an isolated neutral F–In atom pair (lowest electronic state found, classical scattering by the repulsive part of the potential, by centre-of-mass energy) was studied in scalar-relativistic LDA (remark: not checked against measurements), where its momentum-transfer cross section (at 100 eV) equals 3.14 Å², its momentum-transfer cross section (at 300 eV) equals 1.86 Å², its momentum-transfer cross section (at 1000 eV) equals 0.928 Å² and its momentum-transfer cross section (at 3000 eV) equals 0.431 Å².
an isolated neutral Ru–Au atom pair (lowest electronic state found, classical scattering by the repulsive part of the potential, by centre-of-mass energy) was studied in scalar-relativistic LDA (remark: not checked against measurements), where its momentum-transfer cross section (at 100 eV) equals 5.14 Å², its momentum-transfer cross section (at 300 eV) equals 3.42 Å², its momentum-transfer cross section (at 1000 eV) equals 2.03 Å² and its momentum-transfer cross section (at 3000 eV) equals 1.15 Å².
an isolated neutral Kr–In atom pair (lowest electronic state found, classical scattering by the repulsive part of the potential, by centre-of-mass energy) was studied in scalar-relativistic LDA (remark: not checked against measurements), where its momentum-transfer cross section (at 100 eV) equals 5.03 Å², its momentum-transfer cross section (at 300 eV) equals 3.13 Å², its momentum-transfer cross section (at 1000 eV) equals 1.76 Å² and its momentum-transfer cross section (at 3000 eV) equals 0.916 Å².
an isolated pair of neutral Mn and Sr atoms (lowest electronic state found, classical scattering by the repulsive part of the potential, by centre-of-mass energy) was studied in scalar-relativistic r2SCAN (remark: not checked against measurements), where its momentum-transfer cross section (at 100 eV) equals 3.79 Å², its momentum-transfer cross section (at 300 eV) equals 2.39 Å², its momentum-transfer cross section (at 1000 eV) equals 1.32 Å² and its momentum-transfer cross section (at 3000 eV) equals 0.663 Å².
Within scalar-relativistic PBE0, an isolated neutral Zn–Zr atom pair (lowest electronic state found, classical scattering by the repulsive part of the potential, by centre-of-mass energy) (remark: not checked against measurements) is found to have a momentum-transfer cross section (at 100 eV) of 4.09 Å², a momentum-transfer cross section (at 300 eV) of 2.51 Å², a momentum-transfer cross section (at 1000 eV) of 1.40 Å² and a momentum-transfer cross section (at 3000 eV) of 0.746 Å².
an isolated pair of neutral P and Kr atoms (lowest electronic state found, classical scattering by the repulsive part of the potential, by centre-of-mass energy) was studied in scalar-relativistic PBE0 (remark: not checked against measurements), where its momentum-transfer cross section (at 100 eV) equals 3.95 Å², its momentum-transfer cross section (at 300 eV) equals 2.24 Å², its momentum-transfer cross section (at 1000 eV) equals 1.07 Å² and its momentum-transfer cross section (at 3000 eV) equals 0.502 Å².
an isolated neutral H–Al atom pair (lowest electronic state found, classical scattering by the repulsive part of the potential, by centre-of-mass energy) was studied in scalar-relativistic ωB97M-V (remark: not checked against measurements), where its momentum-transfer cross section (at 100 eV) equals 0.641 Å², its momentum-transfer cross section (at 300 eV) equals 0.226 Å² and its momentum-transfer cross section (at 1000 eV) equals 0.0631 Å².
an isolated pair of neutral Be and Kr atoms (lowest electronic state found, classical scattering by the repulsive part of the potential, by centre-of-mass energy) was studied in scalar-relativistic PBE0 (remark: not checked against measurements), where its momentum-transfer cross section (at 100 eV) equals 2.37 Å², its momentum-transfer cross section (at 300 eV) equals 1.17 Å², its momentum-transfer cross section (at 1000 eV) equals 0.494 Å² and its momentum-transfer cross section (at 3000 eV) equals 0.187 Å².
an isolated neutral Ag–Au atom pair (lowest electronic state found, classical scattering by the repulsive part of the potential, by centre-of-mass energy) was studied in scalar-relativistic PBE0 (remark: not checked against measurements), where its momentum-transfer cross section (at 100 eV) equals 5.60 Å², its momentum-transfer cross section (at 300 eV) equals 3.66 Å², its momentum-transfer cross section (at 1000 eV) equals 2.11 Å² and its momentum-transfer cross section (at 3000 eV) equals 1.19 Å².
an isolated neutral Cs–Pt atom pair (lowest electronic state found, classical scattering by the repulsive part of the potential, by centre-of-mass energy) was studied in scalar-relativistic PBE0 (remark: not checked against measurements), where its momentum-transfer cross section (at 100 eV) equals 5.71 Å², its momentum-transfer cross section (at 300 eV) equals 3.86 Å², its momentum-transfer cross section (at 1000 eV) equals 2.27 Å² and its momentum-transfer cross section (at 3000 eV) equals 1.28 Å².
an isolated neutral Sb–I atom pair (lowest electronic state found, classical scattering by the repulsive part of the potential, by centre-of-mass energy) was studied in scalar-relativistic CCSD(T) (remark: not checked against measurements), where its momentum-transfer cross section (at 100 eV) equals 6.00 Å² and its momentum-transfer cross section (at 300 eV) equals 3.80 Å².
an isolated neutral Ti–Hf atom pair (lowest electronic state found, classical scattering by the repulsive part of the potential, by centre-of-mass energy) was studied in scalar-relativistic LDA (remark: not checked against measurements), where its momentum-transfer cross section (at 100 eV) equals 3.94 Å², its momentum-transfer cross section (at 300 eV) equals 2.55 Å², its momentum-transfer cross section (at 1000 eV) equals 1.45 Å² and its momentum-transfer cross section (at 3000 eV) equals 0.775 Å².
an isolated pair of neutral Cr atoms (lowest electronic state found, classical scattering by the repulsive part of the potential, by centre-of-mass energy) was studied in scalar-relativistic ωB97M-V (remark: not checked against measurements), where its momentum-transfer cross section (at 100 eV) equals 2.73 Å², its momentum-transfer cross section (at 300 eV) equals 1.75 Å², its momentum-transfer cross section (at 1000 eV) equals 0.986 Å² and its momentum-transfer cross section (at 3000 eV) equals 0.499 Å².
an isolated neutral Fe–Hg atom pair (lowest electronic state found, classical scattering by the repulsive part of the potential, by centre-of-mass energy) was studied in scalar-relativistic PBE0 (remark: not checked against measurements), where its momentum-transfer cross section (at 100 eV) equals 4.64 Å², its momentum-transfer cross section (at 300 eV) equals 2.88 Å², its momentum-transfer cross section (at 1000 eV) equals 1.62 Å² and its momentum-transfer cross section (at 3000 eV) equals 0.901 Å².
an isolated neutral P–Br atom pair (lowest electronic state found, classical scattering by the repulsive part of the potential, by centre-of-mass energy) was studied in scalar-relativistic PBE0 (remark: not checked against measurements), where its momentum-transfer cross section (at 100 eV) equals 3.75 Å², its momentum-transfer cross section (at 300 eV) equals 2.14 Å², its momentum-transfer cross section (at 1000 eV) equals 1.05 Å² and its momentum-transfer cross section (at 3000 eV) equals 0.490 Å².
an isolated neutral Xe–Ir atom pair (lowest electronic state found, classical scattering by the repulsive part of the potential, by centre-of-mass energy) was studied in scalar-relativistic LDA (remark: not checked against measurements), where its momentum-transfer cross section (at 100 eV) equals 5.70 Å², its momentum-transfer cross section (at 300 eV) equals 3.81 Å², its momentum-transfer cross section (at 1000 eV) equals 2.22 Å² and its momentum-transfer cross section (at 3000 eV) equals 1.25 Å².
an isolated neutral Rh–Ta atom pair (lowest electronic state found, classical scattering by the repulsive part of the potential, by centre-of-mass energy) was studied in scalar-relativistic r2SCAN (remark: not checked against measurements), where its momentum-transfer cross section (at 100 eV) equals 4.70 Å², its momentum-transfer cross section (at 300 eV) equals 3.21 Å², its momentum-transfer cross section (at 1000 eV) equals 1.93 Å² and its momentum-transfer cross section (at 3000 eV) equals 1.09 Å².
an isolated neutral Mg–Br atom pair (lowest electronic state found, classical scattering by the repulsive part of the potential, by centre-of-mass energy) was studied in scalar-relativistic Hartree-Fock (remark: not checked against measurements), where its momentum-transfer cross section (at 100 eV) equals 3.39 Å².
Within scalar-relativistic Hartree-Fock, an isolated neutral Al–Mo atom pair (lowest electronic state found, classical scattering by the repulsive part of the potential, by centre-of-mass energy) (remark: not checked against measurements) is found to have a momentum-transfer cross section (at 100 eV) of 3.82 Å², a momentum-transfer cross section (at 300 eV) of 2.21 Å², a momentum-transfer cross section (at 1000 eV) of 1.06 Å² and a momentum-transfer cross section (at 3000 eV) of 0.502 Å².
Within scalar-relativistic ωB97M-V, an isolated neutral Ar–Ca atom pair (lowest electronic state found, classical scattering by the repulsive part of the potential, by centre-of-mass energy) (remark: not checked against measurements) is found to have a momentum-transfer cross section (at 100 eV) of 3.76 Å², a momentum-transfer cross section (at 300 eV) of 2.06 Å², a momentum-transfer cross section (at 1000 eV) of 0.934 Å² and a momentum-transfer cross section (at 3000 eV) of 0.405 Å².
Within scalar-relativistic ωB97M-V, an isolated pair of neutral O and Ta atoms (lowest electronic state found, classical scattering by the repulsive part of the potential, by centre-of-mass energy) (remark: not checked against measurements) is found to have a momentum-transfer cross section (at 100 eV) of 2.71 Å², a momentum-transfer cross section (at 300 eV) of 1.72 Å², a momentum-transfer cross section (at 1000 eV) of 0.909 Å² and a momentum-transfer cross section (at 3000 eV) of 0.442 Å².
Within scalar-relativistic PBE0, an isolated neutral Cr–Bi atom pair (lowest electronic state found, classical scattering by the repulsive part of the potential, by centre-of-mass energy) (remark: not checked against measurements) is found to have a momentum-transfer cross section (at 100 eV) of 5.01 Å², a momentum-transfer cross section (at 300 eV) of 3.09 Å², a momentum-transfer cross section (at 1000 eV) of 1.67 Å² and a momentum-transfer cross section (at 3000 eV) of 0.902 Å².
an isolated neutral Y–Zr atom pair (lowest electronic state found, classical scattering by the repulsive part of the potential, by centre-of-mass energy) was studied in scalar-relativistic LDA (remark: not checked against measurements), where its momentum-transfer cross section (at 100 eV) equals 4.82 Å², its momentum-transfer cross section (at 300 eV) equals 3.07 Å², its momentum-transfer cross section (at 1000 eV) equals 1.65 Å² and its momentum-transfer cross section (at 3000 eV) equals 0.856 Å².
Within scalar-relativistic MP2, an isolated neutral He–Sc atom pair (lowest electronic state found, classical scattering by the repulsive part of the potential, by centre-of-mass energy) (remark: not checked against measurements) is found to have a momentum-transfer cross section (at 100 eV) of 1.28 Å², a momentum-transfer cross section (at 300 eV) of 0.580 Å², a momentum-transfer cross section (at 1000 eV) of 0.211 Å² and a momentum-transfer cross section (at 3000 eV) of 0.0647 Å².
Within scalar-relativistic PBE0, an isolated neutral V–Xe atom pair (lowest electronic state found, classical scattering by the repulsive part of the potential, by centre-of-mass energy) (remark: not checked against measurements) is found to have a momentum-transfer cross section (at 100 eV) of 4.84 Å², a momentum-transfer cross section (at 300 eV) of 2.93 Å², a momentum-transfer cross section (at 1000 eV) of 1.50 Å² and a momentum-transfer cross section (at 3000 eV) of 0.772 Å².
an isolated neutral Na–I atom pair (lowest electronic state found, classical scattering by the repulsive part of the potential, by centre-of-mass energy) was studied in scalar-relativistic CCSD(T) (remark: not checked against measurements; less sure, as one determinant describes the pair poorly), where its momentum-transfer cross section (at 3000 eV) equals 0.521 Å².
Within scalar-relativistic ωB97M-V, an isolated pair of neutral Mo and Au atoms (lowest electronic state found, classical scattering by the repulsive part of the potential, by centre-of-mass energy) (remark: not checked against measurements) is found to have a momentum-transfer cross section (at 100 eV) of 5.20 Å², a momentum-transfer cross section (at 300 eV) of 3.42 Å², a momentum-transfer cross section (at 1000 eV) of 2.02 Å² and a momentum-transfer cross section (at 3000 eV) of 1.13 Å².
an isolated pair of neutral Y and Sb atoms (lowest electronic state found, classical scattering by the repulsive part of the potential, by centre-of-mass energy) was studied in scalar-relativistic r2SCAN (remark: not checked against measurements), where its momentum-transfer cross section (at 100 eV) equals 5.54 Å², its momentum-transfer cross section (at 300 eV) equals 3.40 Å², its momentum-transfer cross section (at 1000 eV) equals 1.87 Å² and its momentum-transfer cross section (at 3000 eV) equals 0.992 Å².
an isolated neutral Cu–Ru atom pair (lowest electronic state found, classical scattering by the repulsive part of the potential, by centre-of-mass energy) was studied in scalar-relativistic CCSD(T) (remark: not checked against measurements; less sure, as one determinant describes the pair poorly), where its momentum-transfer cross section (at 100 eV) equals 3.92 Å², its momentum-transfer cross section (at 300 eV) equals 2.49 Å², its momentum-transfer cross section (at 1000 eV) equals 1.40 Å² and its momentum-transfer cross section (at 3000 eV) equals 0.765 Å².
Within scalar-relativistic MP2, an isolated neutral P–Pb atom pair (lowest electronic state found, classical scattering by the repulsive part of the potential, by centre-of-mass energy) (remark: not checked against measurements) is found to have a momentum-transfer cross section (at 100 eV) of 4.35 Å², a momentum-transfer cross section (at 300 eV) of 2.69 Å² and a momentum-transfer cross section (at 1000 eV) of 1.45 Å².
an isolated neutral B–Na atom pair (lowest electronic state found, classical scattering by the repulsive part of the potential, by centre-of-mass energy) was studied in scalar-relativistic LDA (remark: not checked against measurements), where its momentum-transfer cross section (at 100 eV) equals 1.41 Å², its momentum-transfer cross section (at 300 eV) equals 0.715 Å², its momentum-transfer cross section (at 1000 eV) equals 0.271 Å² and its momentum-transfer cross section (at 3000 eV) equals 0.0875 Å².
an isolated neutral Si–P atom pair (lowest electronic state found, classical scattering by the repulsive part of the potential, by centre-of-mass energy) was studied in scalar-relativistic r2SCAN (remark: not checked against measurements), where its momentum-transfer cross section (at 100 eV) equals 2.88 Å², its momentum-transfer cross section (at 300 eV) equals 1.52 Å², its momentum-transfer cross section (at 1000 eV) equals 0.702 Å² and its momentum-transfer cross section (at 3000 eV) equals 0.282 Å².